| formula | symmetry | theory | result |
|---|---|---|---|
| ordered KCl₀.₅Br₀.₅ | P4mm, No. 99 | PET-MAD-S 1.6 (machine-learned potential) | ΔE_f -2.12 eV/atom |
| YIn₂N₃ | Immm, No. 71 | PBEsol | directional harmonic mean hole mass ⟨1/m_h*⟩⁻¹ 0.447 m0; Voigt–Reuss–Hill shear modulus 96.10 GPa; Hill-averaged Young's modulus 243.0 GPa; Poisson's ratio (Voigt–Reuss–Hill average) 0.264; polycrystalline longitudinal sound velocity 6.290 km s⁻¹ |